Simulation summary

Formula  Symmetry  Method  AMSET-calculated hole mobility μ_h at 900 K [cm² V⁻¹ s⁻¹]  AMSET power factor S²σ at optimal hole doping at 900 K [μW/(cm K²)]  AMSET thermopower at 900 K for 10¹⁹ cm⁻³ hole doping [uV/K]  Figure of merit zT at 900 K and optimal hole doping, using an assumed value of κ_l  μ_h (AMSET, 900 K, second-best axis) [cm² V⁻¹ s⁻¹]  Polar optical phonon scattering rate of holes in the pure crystal at 900 K [per ps]
SnS2  Fd-3m  AMSET without the carriers' screening of phonons (r2SCAN's bands fitted to HSE06's, with spin-orbit coupling)  2  17.1  661  1.16  2  591.9